Task: estimate the r²SCAN result for CoFeIr<sub>6</sub> (P4/mmm, #123).
Answer: Fermi-level DOS including spin-orbit effects 0.82 per eV per atom and cohesive energy per atom with spin-orbit coupling (SOC) 5.98 eV/atom

Q: What does r²SCAN give for MnN<sub>3</sub>Sr<sub>2</sub> (P-1, #2)?
A: The effective mass of electrons (17° from the normal to the a–c plane) is 1.1 mₑ, the electron m* at 10° relative to the a axis is 3.4 mₑ and the m<sub>e</sub>* (5° from c*) is 6.2 mₑ.

Task: estimate the r2SCAN+U result for CoHgO<sub>6</sub>Pu (P-31c, #163).
Answer: hole effective mass m<sub>h</sub>* in the (001) plane 2.4 mₑ and effective hole mass along the crystallographic c axis 1.4 mₑ

Q: What does HSE06 give for CuF<sub>5</sub>Sc (C2/c, #15)?
A: The calculated smallest direct band-gap energy E<sub>g</sub>,dir is 5.15 eV.

Task: estimate the r²SCAN result for La2CoPdC (P4/mmm).
Answer: net spin moment 0.00 Bohr magnetons per atom

Q: What does r2SCAN+rVV10 give for Na2TlGa3I6 (C2/m)?
A: The occupation n_6s per Tl atom is 2.0, the occupied Tl 6s band center relative to the valence band maximum is -4.56 eV, the occupation n_6p per Tl atom is 1.0, the occupation n_4s per Ga atom is 2.0, the occupied Ga 4s band center relative to the valence band maximum is -3.73 eV and the occupation n_4p per Ga atom is 1.1.

Q: What does r²SCAN give for Bi<sub>2</sub>Si<sub>2</sub>Ti<sub>5</sub> (Cmce, #64)?
A: The mean atomic volume is 18.3 A^3/atom.

Q: What does r2SCAN shifted to the HSE06 gap give for IO<sub>7</sub>VZn<sub>2</sub> (Pc, #7)?
A: The energy at which direct absorption first reaches 1 per micrometre is 4.26 eV, the calculated absorption threshold measured from the band-gap energy is 0.02 eV, the energy at which direct absorption first reaches 10 per micrometre is 4.62 eV, the direct-transition absorption coefficient α(589 nm) is 0.00 per μm and the ideal solar cell efficiency for a 0.5 μm thick absorber with direct absorption only is 0.0 %.

Task: estimate the r²SCAN result for La3Cu2Al7 (R-3m).
Answer: bare Drude plasma energy 3.55 eV, minimum Drude plasma frequency over polarization directions 3.20 eV, first (lowest) plasmon energy 13.30 eV, LSPR quality factor −ε′/ε″ (λ = 633 nm) 0.13, solar absorptance of an opaque sample 37 % and daylight transmittance of a 10 nm film 15 %

Q: What does r2SCAN+rVV10 give for Y8P3Te4S (R-3m)?
A: The CIE 1976 lightness is 59, the color coordinate a* is 3, the CIELAB yellow-blue coordinate b* is 3 and the CIE 1976 a,b chroma is 4.

Q: What does r²SCAN give for LaNiPdSn2 (P4/nmm)?
A: The C<sub>abs</sub>/V of a small sphere in water (400–700 nm) is 21 μm²/μm³ and the C<sub>abs</sub>/V of a small sphere in water (700–1350 nm) is 7.7 μm²/μm³.

Task: estimate the r²SCAN result for Al<sub>3</sub>NbTi<sub>4</sub> (P4/mmm, #123).
Answer: partial DOS of Ti 3d states at E<sub>F</sub> per eV and Ti atom 0.71, partial DOS of Nb 4d states at E<sub>F</sub> per eV and Nb atom 0.38 and partial DOS of Al 3p states at E<sub>F</sub> per eV and Al atom 0.069

Q: What does r²SCAN give for LuNiAl4 (Cmcm) (remark: metallic, and in good metals electrons carry most of the heat)?
A: The B/G ratio is 1.57, the longitudinal wave velocity is 5.82 km s⁻¹, the transverse sound velocity is 3.41 km s⁻¹, the mean acoustic wave velocity is 3.78 km s⁻¹, the Debye characteristic temperature is 442 K and the minimum lattice thermal conductivity is 1.1 W/(m K).

Q: What does r²SCAN give for LaScP (P4/nmm)?
A: The mean atomic volume is 23.7 A^3/atom.

Q: What does r²SCAN give for C<sub>2</sub>Sb<sub>3</sub>Sc<sub>7</sub> (Cmmm, #65)?
A: The mean Sc Bader volume is 12.1 Å3, the mean C Bader volume is 17.1 Å3 and the mean Sb Bader volume is 38.5 Å3.

Q: What does r2SCAN+U give for MgNi<sub>2</sub>O<sub>3</sub> (P-3m1, #164)?
A: The E(VB) − E(VB−1) in the spin channel of the valence-band maximum is 0.00 eV.